[PBEsol ΔSCF on r2SCAN+rVV10 geometries] pristine monoclinic HfO2(-111), C atom (bonded to H and 2 C) of intact adsorbed hexafluoroacetylacetone (enol), coverage 0.76 per nm² (remark: not checked against measurements; at best metastable, as a reacted form is lower): C 1s core-level shift relative to C bonded to H and 2 C in gas-phase Hhfac = -2.05 eV
[r2SCAN+rVV10] AlCl3 adsorbed on the clean m-WO3(001) surface, coverage 0.92 per nm², intact: E_def(surface) = 0.73 eV, deformation energy of the adsorbate = 0.66 eV, interaction energy between the deformed adsorbate and the deformed surface = -3.51 eV, nonlocal correlation contribution to the adsorption energy (dispersion) = -0.45 eV, ΔZPE_ads = 0.04 eV, ω_max of the adsorbate (harmonic) = 587 1/cm